Computed values

W3NbGeSi7 (P4mm) by PBEsol -> density of states within about 0.4 eV of the Fermi level 0.199 states/eV per atom, shear modulus (Hill average) 178.4 GPa, Young's modulus (Hill average) 419.1 GPa, elastic constant C11 376.0 GPa, elastic constant C12 145.1 GPa, elastic constant C13 99.39 GPa
Ta3TiV2N6 (P-6) by LDA -> density of states within about 0.4 eV of the Fermi level 0.165 states/eV per atom
Na₂AgPoF (P4/mmm) by PBEsol+SOC -> density of states within about 0.4 eV of the Fermi level 0.107 states/eV per atom
intermetallic NbNi₃ (Fmmm) by HSE06 -> density of states within about 0.4 eV of the Fermi level 0.287 states/eV per atom, highest zone-centre vibration of the computed cell 263.9 cm⁻¹